Compound  Space group  System  measured  Functional  Result
tetragonal HfTiO4  No. 115  -  HfTiO4 (orthorhombic, Pbcn): optical gap 3.42 eV (film, as deposited, indirect allowed transition, XPS Hf:Ti 0.48:0.52, optical absorption)  hybrid DFT (HSE06)  theoretical band gap 3.89 eV
HSnPO3  -  two-dimensional structure  -  DFT-PBEsol  IP 6.07 eV
hexagonal MoRu  No. 187  +1.2% equibiaxial strain in (0001)  -  DFT (LDA)  atomic volume 14.3 Å³ per atom
trigonal MgZnO2  No. 156  -1.2% equibiaxial strain in (0001)  -  rigid-ion Morse (force field)  atomic volume 11.7 Å³ per atom